## O vacancy near the amorphous HfO<sub>2</sub>/amorphous SiO<sub>2</sub> interface, 2.9 Å into the amorphous HfO2 from interface 2, total charge +1, reaction: H in the O vacancy → the vacancy + H on a nearby anion
r2SCAN + harmonic transition-state theory results
remark: one path at one site in one model; only H's modes are counted, with one too many at the saddle; no tunnelling; not checked against measurements
deuterium kinetic isotope effect (k<sub>H</sub>/k<sub>D</sub>) on the forward rate constant at 125 °C: 0.8
deuterium kinetic isotope effect (k<sub>H</sub>/k<sub>D</sub>) on the forward rate constant at 400 °C: 0.9